1. gaseous Ni(EtCp)(SiH3): PBE0-D3(BJ)//ωB97X-D3(BJ) (remark: the singlet is spin-contaminated, so the true gap may be twice this) singlet–triplet gap (ES − ET) 35.2 kJ/mol
2. gaseous Ir(SiH2Cl)Cl4: r2SCAN-D4//ωB97X-D3(BJ) (remark: the singlet is spin-contaminated, so the true gap may be twice this; a species has a lower, rearranged form; strong spin-orbit coupling is left out) singlet–triplet gap (ES − ET) 19.2 kJ/mol
3. gaseous Ru(HCOO)Cl3: r2SCAN-D4//ωB97X-V singlet–triplet gap (ES − ET) 19.6 kJ/mol, energy of the quintet relative to the triplet 0.7 kJ/mol
4. gaseous Mo(SiH2Br)Br3: PBE0-D3(BJ)//ωB97X-D3(BJ) (remark: the singlet is spin-contaminated, so the true gap may be twice this) singlet–triplet gap (ES − ET) 34.6 kJ/mol
5. gaseous Ni(tmeda)(OOH)Cl, tmeda: tetramethylethylenediamine: r2SCAN-D4//ωB97X-D3(BJ) singlet–triplet gap (ES − ET) 15.3 kJ/mol
6. gaseous Co(OH)(CO)2: r2SCAN-D4//ωB97X-D3(BJ) (remark: the singlet is spin-contaminated, so the true gap may be twice this) singlet–triplet gap (ES − ET) 22.5 kJ/mol
7. gaseous Mo(N(CH3)2)I3: PW6B95-D3(BJ)//ωB97X-D3(BJ) (remark: the singlet is spin-contaminated, so the true gap may be twice this) singlet–triplet gap (ES − ET) 26.9 kJ/mol
8. gaseous Ru(NH2)2Cl4: ωB97M-V//ωB97X-D3(BJ) (remark: the singlet is spin-contaminated, so the true gap may be twice this; spin-contaminated; a species has a lower, rearranged form) singlet–triplet gap (ES − ET) 3.0 kJ/mol